DFT results

With r2SCAN, we obtain for La2(CN2)3 (space group R-3c) (temperature: 300) a c-axis κ_lat at 300 K from first-principles Boltzmann transport (r²SCAN) of 2.10 W/m-K.

With r2SCAN, we obtain for AlSiCN (space group Pmn21, orthorhombic) (temperature: 300) a c-axis κ_lat at 300 K from first-principles Boltzmann transport (r²SCAN) of 234.45 W/m-K.

With r2SCAN, we obtain for Na2Mg2O3 (space group P21/c) (temperature: 300) a c-axis κ_lat at 300 K from first-principles Boltzmann transport (r²SCAN) of 2.27 W/m-K.

Calculations on ordered Mg0.75Zn0.25Se (space group Pmn21, orthorhombic) (temperature: 300) with r²SCAN+rVV10 yield a c-axis κ_lat at 300 K from first-principles Boltzmann transport (r²SCAN) of 11.87 W/m-K.

Calculations on Zn3SeS2 (space group Imm2) (temperature: 300) with r2SCAN yield a c-axis κ_lat at 300 K from first-principles Boltzmann transport (r²SCAN) of 20.50 W/m-K.

Calculations on AlCdCuTe3 (space group I-42d, tetragonal) (temperature: 300) with r²SCAN+rVV10 yield a c-axis κ_lat at 300 K from first-principles Boltzmann transport (r²SCAN) of 3.21 W/m-K.

With r2SCAN, we obtain for SnZnCuAgTe4 (space group I-4, tetragonal) (temperature: 300) a c-axis κ_lat at 300 K from first-principles Boltzmann transport (r²SCAN) of 3.34 W/m-K.

Calculations on Ga4CdAs4S (space group R3m, rhombohedral) (temperature: 300) with r2SCAN yield a c-axis κ_lat at 300 K from first-principles Boltzmann transport (r²SCAN) of 9.42 W/m-K.

Calculations on In2PbK2O6 (space group Cmcm, orthorhombic) (temperature: 300) with r2SCAN yield a c-axis κ_lat at 300 K from first-principles Boltzmann transport (r²SCAN) of 2.26 W/m-K.

Calculations on ordered Hg0.25Zn0.75Te (space group I-42m, tetragonal) (temperature: 300) with r²SCAN+rVV10 yield a c-axis κ_lat at 300 K from first-principles Boltzmann transport (r²SCAN) of 2.54 W/m-K.

With r2SCAN, we obtain for GeSi2O6 (space group C2, monoclinic) (temperature: 300) a c-axis κ_lat at 300 K from first-principles Boltzmann transport (r²SCAN) of 8.94 W/m-K.

Calculations on GaInMgTe4 (space group I-4, tetragonal) (temperature: 300) with r2SCAN yield a c-axis κ_lat at 300 K from first-principles Boltzmann transport (r²SCAN) of 3.14 W/m-K.

Calculations on Zn2CdMg2Te5 (space group C2, monoclinic) (temperature: 300) with r²SCAN+rVV10 yield a c-axis κ_lat at 300 K from first-principles Boltzmann transport (r²SCAN) of 6.12 W/m-K.

With r2SCAN, we obtain for Cu3PSe4 (space group I-42m, tetragonal) (temperature: 300) a c-axis κ_lat at 300 K from first-principles Boltzmann transport (r²SCAN) of 3.22 W/m-K.

Calculations on ordered Mg0.5Cd0.5Se (space group I-42d, tetragonal) (temperature: 300) with r2SCAN yield a c-axis κ_lat at 300 K from first-principles Boltzmann transport (r²SCAN) of 5.79 W/m-K.

With r2SCAN, we obtain for ZnCdMg2S4 (space group Pmn21, orthorhombic) (temperature: 300) a c-axis κ_lat at 300 K from first-principles Boltzmann transport (r²SCAN) of 8.12 W/m-K.

Calculations on Zn2SrO3 (space group Cmc21, orthorhombic) (temperature: 300) with r2SCAN yield a c-axis κ_lat at 300 K from first-principles Boltzmann transport (r²SCAN) of 5.21 W/m-K.

Calculations on InCd2AgSe4 (space group I-42m, tetragonal) (temperature: 300, grain: 20) with r²SCAN+rVV10 yield a c-axis κ_lat at 300 K from first-principles Boltzmann transport (r²SCAN) of 1.44 W/m-K.

Calculations on Zn2HgMgSe4 (space group I-4, tetragonal) (temperature: 300) with r2SCAN yield a c-axis κ_lat at 300 K from first-principles Boltzmann transport (r²SCAN) of 2.16 W/m-K.

With r2SCAN, we obtain for Al5Sb3Te3 (space group Cm, monoclinic) (temperature: 300) a c-axis κ_lat at 300 K from first-principles Boltzmann transport (r²SCAN) of 6.73 W/m-K.

Calculations on TiGeO4 (space group P-421m, tetragonal) (temperature: 300) with r2SCAN yield a c-axis κ_lat at 300 K from first-principles Boltzmann transport (r²SCAN) of 7.84 W/m-K.

With r2SCAN, we obtain for ordered CaTe0.25Se0.75 (space group R3m, rhombohedral) (temperature: 300) a c-axis κ_lat at 300 K from first-principles Boltzmann transport (r²SCAN) of 1.76 W/m-K.

With r2SCAN, we obtain for PbSrTeO6 (space group P312, trigonal) (temperature: 300) a c-axis κ_lat at 300 K from first-principles Boltzmann transport (r²SCAN) of 3.46 W/m-K.

Calculations on perovskite GaLuO3 (temperature: 300) with r2SCAN yield a c-axis κ_lat at 300 K from first-principles Boltzmann transport (r²SCAN) of 6.62 W/m-K.